Computed values

Crystal  Space group  Case  Theory  Remark  Result  lab value
Sr2PtPd3Ga4  P-4m2  neutral Pd vacancy (4-fold site), 30-atom cell  AM05  -  electronic DOS in a window of about ±0.4 eV centered on the Fermi energy 0.494 states/eV per atom  -
YSc₄InN₆  P3m1, No. 156  neutral indium on the scandium site (InSc) (site 4 of 4), 36-site supercell  MGGAC  -  calculated maximum bandgap in the neighbourhood of the Fermi energy 1.307 eV; calculated E_gap (HOMO-LUMO) 1.307 eV  -
(010)-oriented Mn₂Co₃Si surface  Cmmm, No. 65  film thickness 17.9 Å  DFT-PBEsol  -  mean nearest-neighbor separation 2.370 Å; film thickness t from the outermost nuclear positions 16.06 Å; shortest interatomic distance d_min 2.295 Å  -
γ-InSe  R3m, No. 160  -  r²SCAN+D3(BJ)  -  V/N 29.6 Å³ per atom  -
Mo₂V₃Co  R3̄m, No. 166  -  DFT-r2SCAN  doubtful: the reference from which the result counts may be unsound  formation energy from the elements 0.04 eV per atom  -
Tl₂HgSe₂  Pbam, No. 55  -  DFT-PBEsol  -  electron band mass 0.28 mₑ  -
(100)-oriented stannite Cu₂HgGeS₄ surface  I4̄2m, No. 121  film thickness 10.9 Å  PET-OMat-S (machine-learned potential)  -  E_surf 0.50 J m⁻²  -
V12Co3Pd  Fm-3  -  mBEEF  doubtful: it includes the strain energy of another functional's geometry  alloy formation enthalpy from the Pm3̄n parent compounds V₃Co and V₃Pd 0.963 meV per atom  -
WO₃  R3̄c, No. 167  -  DFT-r2SCAN  -  energy at which optical absorption first reaches 10 per micrometre 2.111 eV; R at 589 nm 33.90 %; index of refraction at 589 nm 3.730; k (589 nm) 0.447; index of refraction at 193 nm 1.077; k (193 nm) 1.251  WO3 (P21/c): refractive index 2.5 (single crystal, 298 K, mean of principal indices, modified Chaulnes method)
RhPt₆Au  P4/mmm, No. 123  substitutional mercury on the gold site (HgAu), substituted fraction x = 1/4  WC  doubtful: it includes the strain energy of another functional's geometry  substitutional energy -1.04 eV  -
Ba2CuO3  Immm  N substituting for O (next to 1 Cu), 6.67% N  DFT-PBEsol  -  electronic DOS in a window of about ±0.4 eV centered on the Fermi energy 0.233 states/eV per atom  -
Zr₄Ti₃N₇  P1̄, No. 2  neutral zirconium on the titanium site (ZrTi) (site 1 of 2), 28-site supercell  DFT-r2SCAN  -  mean radial shift ⟨Δr⟩ of the defect's first neighbours (negative if inward) 0.051 Å; max. displacement of host atoms 0.060 Å  -
(010)-oriented IrSbP surface  P2₁/c, No. 14  film thickness 9.3 Å  TM  -  vacuum work function 4.85 eV  -
NaIBr₃  P1̄, No. 2  substitutional sulfur on the bromine site (SBr) (3-fold site), substituted fraction x = 1/18  PBEsol+SOC  -  M_tot per cell 0.972 μ_B; largest local magnetic moment (spin contribution) 0.310 μ_B; maximum absolute m_orb over all atomic sites 0.026 μ_B  -
HgZn₂S₂Se  P3m1, No. 156  -  PET-MAD-S 1.6+D3(BJ) (machine-learned potential)  -  lowest ω_opt(Γ) (< 0 if imaginary) 29.36 cm^-1  -
NbNi₅  F4̄3m, No. 216  neutral nickel on the niobium site (NiNb), 24-site supercell  r²SCAN+rVV10  -  electronic DOS in a window of about ±0.4 eV centered on the Fermi energy 1.030 states/eV per atom; degree of spin polarisation around E_F -37.18 %; M_tot per cell 6.806 μ_B; largest local magnetic moment (spin contribution) 0.999 μ_B  -
CsGdS₂  R3̄m, No. 166  neutral cesium vacancy (VCs), 28-site supercell  DFT-PBEsol  -  M_tot per cell 48 μ_B; largest local magnetic moment (spin contribution) 6.921 μ_B  -
Bi₂Se₃O₁₀  C2/c, No. 15  substitutional gold on the selenium site (AuSe) (4-fold site), substituted fraction x = 1/6  r²SCAN+rVV10  -  substitutional energy 6.13 eV  -
ordered Ga₀.₆Al₀.₄As₀.₆Sb₀.₄  C2, No. 5  substitutional selenium on the arsenic site (SeAs) (next to 4 Al), substituted fraction x = 1/9  r²SCAN+D3(BJ)-ATM+SOC  doubtful: it includes the strain energy of another functional's geometry  substitutional energy 0.51 eV  -
Ba₃Hf₂BiO₉  P3̄, No. 147  substitutional europium on the barium site (EuBa) (site 2 of 2), substituted fraction x = 1/9  DFT-r2SCAN  doubtful: the cells may be in different spin or electronic states, so their differences needn't come from the stated change  substitutional energy -0.10 eV  -
Pd8As2P  C2/m  -  DFT-r2SCAN  -  V/N 15.1 Å³ per atom  -
(001)-oriented NaMoF₆ surface  Fm3̄m, No. 225  film thickness 12.5 Å  optB88-vdW  -  electronic DOS in a window of about ±0.2 eV centered on the Fermi energy 0.869 states/eV per atom; degree of spin polarisation around E_F 99.84 %; largest local magnetic moment (spin contribution) 0.844 μ_B  -
(110)-oriented ZrTiCoPd surface  P4mm, No. 99  film thickness 4.2 Å  DFT-r2SCAN  -  vacuum work function 3.79 eV  -
Al2Se3  P3m1  sheet, 3 layers  r²SCAN+D3(BJ)  doubtful  vacuum work function 6.77 eV  -
CoRhAs2S2  P21  -  DFT-PBEsol  -  energy at which optical absorption first reaches 10 per micrometre 1.371 eV; R at 589 nm 53.05 %; index of refraction at 589 nm 5.170; k (589 nm) 2.445; index of refraction at 193 nm 1.233; k (193 nm) 1.967  -
Mg₂YBiO₆  R3, No. 146  -  DFT-HSE06  -  calculated maximum bandgap in the neighbourhood of the Fermi energy 3.575 eV; calculated E_gap (HOMO-LUMO) 3.407 eV  -
Si3C  P-1  P substituting for Si (site 5 of 6), 1 in 24  DFT-PBEsol  -  electronic DOS in a window of about ±0.4 eV centered on the Fermi energy 0.173 states/eV per atom  -
ordered Nb₃Se₀.₅S₀.₅  Pm3̄, No. 200  -  DFT-r2SCAN  -  V/N 16.6 Å³ per atom  -
Al₆As₅Sb  P3m1, No. 156  neutral arsenic vacancy (VAs) (site 2 of 5), 48-atom supercell, referenced to the pure elements  DFT-r2SCAN  -  ΔE_f 4.32 eV  -
(001)-oriented La₄Y₄Sc surface  I4/mmm, No. 139  film thickness 5.1 Å  r²SCAN+SOC  -  vacuum work function 2.72 eV  -
(010)-oriented Li₃SbNi₂O₆ surface  C2/m, No. 12  film thickness 4.5 Å  DFT-PBEsol  -  vacuum work function 4.73 eV  -
(110)-oriented ordered AgCl₀.₅Br₀.₅ surface  I4̄2d, No. 122  film thickness 8.5 Å  HSEsol  -  E_vac − E_CBM 4.59 eV  -